{"formula": "tetragonal CuAl3As2Se2", "sg": "P-4m2, #115", "case": "temperature: 300, grain: 20", "xc": "Boltzmann equation in PET-MAD, on a structure that the potential relaxed and DFT didn't", "relative coherence contribution to the lattice thermal conductivity at room temperature (BTE, machine-learned potential) [%]": 0.96, "τ_4ph⁻¹/τ_tot⁻¹ for heat-carrying phonons at room temperature (machine-learned potential, Boltzmann equation) [%]": 14.6, "mean free path above which phonons carry half of the heat at room temperature (Boltzmann transport, machine-learned potential) [nm]": 88.9, "a-axis lattice thermal conductivity at room temperature (BTE, machine-learned potential) [W/m-K]": 12.14, "lattice contribution to the thermal conductivity along b at room temperature (Boltzmann transport, ML interatomic potential) [W/m-K]": 12.14, "lattice thermal conductivity along the c axis at room temperature (BTE, MLIP) [W/m-K]": 6.19}
{"formula": "monoclinic NpTi2O6", "sg": "C2/m, #12", "xc": "HSE06", "MFP below which phonons contribute 50% of κ_lat at room temperature (HSE06, BTE) [nm]": 46.2, "proportion of heat-carrying phonon scattering due to 4-phonon interactions at room temperature (Peierls-Boltzmann equation, HSE06 hybrid functional) [%]": 13.7}
{"formula": "Heusler Pd2HfIn", "xc": "r2SCAN, from the optical spectrum", "intraband plasma frequency [eV]": 4.59}
{"formula": "LiMgPdSn-type TiFeCoAl(331)", "case": "without spin polarization", "xc": "r2SCAN+rVV10", "remark": "may be polar", "surface energy per unit area [J/m²]": 3.6}
{"formula": "tetragonal BaC4O4", "sg": "I4/mcm, #140", "xc": "r²SCAN", "maximum zone-center phonon frequency without the nonanalytic correction [cm^-1]": 1820, "Raman efficiency of the most intense line between 120 and 400 cm⁻¹ [10⁻⁹ per cm and steradian]": 314.6, "integrated intensity of the strongest Raman peak between 120 and 400 cm⁻¹ relative to the whole spectrum [%]": 30, "Raman efficiency summed over all non-longitudinal modes between 120 and 400 cm⁻¹ [10⁻⁹ per cm and steradian]": 720.9}
{"formula": "orthorhombic TiGeO4", "sg": "Cmmm, #65", "xc": "r2SCAN with independent particles and HSE06's gap", "Abbe's number": 22.4, "polarization anisotropy of the absorption onset [eV]": 0.57, "IPA optical dielectric constant": 4.84, "maximum theoretical power conversion efficiency (PCE) of a solar absorber layer 500 nm thick [%]": 1.2, "absorption coefficient at 589 nm [per μm]": 0.00}
{"formula": "sulvanite Cu3NbTe4", "xc": "DD-r2SCANH with spin-orbit coupling", "difference between the lowest direct and fundamental band gaps (E_dir − E_g) in DD-r2SCANH [eV]": 0.55}
{"formula": "orthorhombic P4ON6", "sg": "Pnnm, #58", "xc": "r²SCAN", "magnetic moment per atom [μ_B/atom]": 0.0}
{"formula": "SrLaEuNbO6", "sg": "P-1", "case": "(-112) surface", "xc": "r²SCAN", "ionization energy [eV]": 2.2}
{"formula": "kesterite Ag2ZnGeS4", "sg": "I-4", "case": "Ga on Zn's site", "xc": "r2SCAN, against HSE06's band edges", "defect donor level below the conduction band edge [eV]": 0.13, "distance of the deepest charge transition level from the closer band edge [eV]": 0.13}
{"formula": "monoclinic ordered In0.5GaAl0.5O3", "sg": "C2/c, #15", "xc": "TASK", "calculated energy difference ΔE_g between the smallest direct and fundamental band gaps in TASK [eV]": 0.04}
{"formula": "K2NiF4-type Ba2ZrO4", "xc": "r2SCAN+rVV10", "mean refractive index change per unit pressure [10⁻³ per GPa]": 1.96, "highest photoelastic stress coefficient [per TPa]": 4.90, "maximum acousto-optic figure of merit M_2 for longitudinal waves [10⁻¹⁵ s³/kg]": 1.90, "maximum n⁷p²/(ρv) for Brillouin scattering [10⁻⁹ m² s/kg]": 48.9}
{"formula": "Hf2SnC MAX phase", "experiment": "bulk modulus = 169 GPa (MAX phase)", "xc": "r²SCAN", "compression modulus [GPa]": 147}
{"formula": "tetragonal V8Ni", "sg": "I4/mmm, #139", "xc": "r2SCAN, at 300 K with vibrations", "r2SCAN volume at room temperature including vibrational effects [Å3/atom]": 12.99}
{"formula": "rhombohedral ordered Sn0.75Ge0.25Te", "sg": "R3m, #160", "xc": "r2SCAN+rVV10", "κ_lat along the a axis at room temperature from the phonon Boltzmann equation in r2SCAN [W/m-K]": 2.05, "b-axis κ_l at room temperature obtained by solving the BTE with the r²SCAN functional [W/m-K]": 2.05, "c-axis lattice thermal conductivity at room temperature from the Boltzmann transport equation with r2SCAN [W/m-K]": 1.96, "r2SCAN BTE mean free path Λ_50 at 50% thermal conductivity accumulation at room temperature [nm]": 5.9, "r2SCAN-BTE orientationally averaged lattice thermal conductivity at room temperature in the isotopically pure limit [W/m-K]": 2.04, "Γ_4ph/Γ_total of heat-carrying phonons at room temperature (r2SCAN, BTE) [%]": 17.9}
{"formula": "MgCdTeSe", "sg": "R3m", "case": "(11-20) surface", "xc": "r2SCAN+rVV10", "surface energy per unit area [J/m²]": 0.4}
{"formula": "ThAsSe", "sg": "P4/nmm", "case": "wavelength: 555, thickness: 200", "xc": "PBEsol", "CIELAB b*": -9, "chroma in the L*a*b* color space": 9, "flat-surface solar absorptance [%]": 51, "daylight transmittance at a film thickness of 200 nm [%]": 0.00, "spectral width of the hyperbolic region [eV]": 0.97, "difference in %R between polarizations (λ = 555 nm) [points]": 13}
{"formula": "D024 TiPd3(0001)", "xc": "r²SCAN", "surface energy per unit area [J/m²]": 1.7}
{"formula": "monoclinic ordered GeSe0.5S0.5", "sg": "P21/m, #11", "xc": "Boltzmann equation in r2SCAN+rVV10", "proportion of κ_L due to wave-like phonon tunnelling at room temperature (Boltzmann equation, r2SCAN) [%]": 2.00, "highest-to-lowest directional ratio of lattice thermal conductivity κ_l at room temperature obtained by solving the BTE with r2SCAN force constants": 6.77, "lowest directional κ_L at room temperature (r2SCAN, phonon BTE) [W/m-K]": 1.23, "r2SCAN BTE mode-averaged phonon linewidth normalized by frequency at room temperature [%]": 1.30, "mean κ_lat at room temperature obtained by solving the phonon Boltzmann equation with r2SCAN force constants [W/m-K]": 4.24}
{"formula": "beta-Ga2O3", "sg": "C2/m", "experiment": "thermal conductivity = 21 W/(m K) (β)", "xc": "Slack's formula on r2SCAN's elastic constants", "phonon thermal conductivity at room temperature (Slack model) [W/m-K]": 8.96}
{"formula": "ZrTi2Ni", "sg": "Cmcm", "case": "spin-orbit: if heavy", "xc": "anisotropic Eliashberg theory in r2SCAN", "superconducting transition temperature from anisotropic Eliashberg theory in r2SCAN, including any correction for spin-orbit coupling [K]": 6.6}
{"formula": "KBaGa", "sg": "P-3m1", "xc": "PBEsol", "atomic volume [Å3/atom]": 47}
{"formula": "tetragonal Ti2Cu", "sg": "I4/mmm, #139", "xc": "r²SCAN", "spectral width of the hyperbolic region [eV]": 0.00, "chroma in the L*a*b* color space": 6, "color coordinate L*": 83, "a* (+ red, − green)": -4, "CIELAB b*": 5, "plasma energy (minimum over polarisation directions) [eV]": 3.21}
{"formula": "hexagonal DyAlCO", "sg": "P63mc, #186", "xc": "r2SCAN+rVV10", "mass per unit volume [g/cm³]": 6.80, "E_compound − E_competing phases [meV/atom]": 23}